{"compound": "monoclinic Zn2Al2S5", "space_group": "P21, monoclinic", "method": "a photodiode's simulation (drift-diffusion, with HSE06's gap and AMSET on r2SCAN's bands)", "η × f_3dB [GHz]": 0.00, "quantum efficiency η at λ = 355 nm [%]": 0.00}
{"compound": "hexagonal BaZn(BO3)F", "space_group": "P-6, hexagonal", "method": "a photodiode's simulation (drift-diffusion, with HSE06's gap and AMSET on r2SCAN's bands)", "η × f_3dB [GHz]": 0.00, "quantum efficiency η at λ = 430 nm [%]": 0.00}
{"compound": "chalcopyrite lithium indium ditelluride", "space_group": "I-42d, tetragonal", "method": "a photodiode's simulation (drift-diffusion, with HSE06's gap and AMSET on r2SCAN's bands)", "η × f_3dB [GHz]": 0.00, "quantum efficiency η at λ = 670 nm [%]": 0.00}
{"compound": "chalcopyrite AIS", "space_group": "I-42d, tetragonal", "method": "a photodiode's simulation (drift-diffusion, with HSE06's gap and carriers and r2SCAN+rVV10's spectrum)", "η × f_3dB [GHz]": 0.00}